crystal & symmetry & theory & share of the lattice thermal conductivity that is tunnelling between modes at 300 K by the Boltzmann equation in HSE06 [%] & ratio of the best direction's lattice thermal conductivity to the worst's at 300 K by the Boltzmann equation in HSE06 & lattice thermal conductivity in its worst direction at 300 K by the Boltzmann equation in HSE06 [W/(m K)] & mean width of the phonons, as a share of their frequency, in HSE06 at 300 K [%] & mean lattice thermal conductivity at 300 K by the Boltzmann equation in HSE06 [W/(m K)] \\
\hline
rhombohedral YOF & R-3m, no. 166 & Boltzmann equation in the hybrid HSE06 & 6.41 & 1.52 & 4.62 & 3.1 & 6.24 \\